Simulation summary

Calculations on Lu2PN (P4/mmm) with PBE yield a single-crystal elastic constant C33 of 254.8 GPa, a single-crystal elastic constant C44 of 78.22 GPa, a ν_VRH of 0.181, a polycrystalline longitudinal elastic wave velocity vl of 4.964 km s⁻¹, a polycrystalline shear wave velocity of 3.098 km s⁻¹ and a Debye temperature from elastic constants of 391.3 K.